DFT results

formula, symmetry, case, method, remark, result
Mn2SnF6, P-31m, "(11-20) surface, 5.5 Å film", GGA-PBEsol, -, specific surface energy 0.28 J/m²
Pb2GeTe3, "C2/m, no. 12", -, HSE, -, calculated bandgap 0.81 eV
In4Al3As6Sb, Cm, "Pb substituting for In (site 1 of 4), 1 in 12", HSE, doubtful, total spin magnetic moment of the cell 0.500 μ_B; maximum local spin moment 0.065 μ_B
BaCaSb, "P4/nmm, no. 129", "neutral V_Sb, 24-atom supercell, referenced to the pure elements", GGA-PBEsol, -, formation energy E_f 3.41 eV
ZrGaSe, "P4/nmm, no. 129", "I_Se, 1 of 8 replaced", LDA, doubtful: it includes the strain energy of another functional's geometry, substitutional energy 1.06 eV
Zr3AuN, Pm-3m, -, GGA-PBEsol, -, V/N 17.2 Å3/atom
BaSr2Zn, C2/m, "Mg substituting for Zn, 1 in 8", GGA-PBEsol, -, substitutional energy 0.29 eV
Co3AuSn2, "P-3m1, no. 164", -, PBEsol+SOC, -, net magnetic moment μ 0.33 μ_B/atom